Calculations on an O atom (bonded to 3 In; 2.69 Å from the defect) at an O vacancy holding two H (charge 0; as two H on metals; the missing O was bonded to 2 In and 1 Ga; nearest metals Ga at 1.8 Å, In at 2.3 Å, Zn at 2.8 Å, In at 2.9 Å and Zn at 3.5 Å) in InGaZnO4 quenched into the amorphous state at 270 K ps⁻¹ with LAK on r2SCAN geometries (remark: such values missed their lab check; a learned potential made the glass; includes a lasting rearrangement of the glass) yield a ¹⁷O QCC (C_Q) of 5.21 MHz.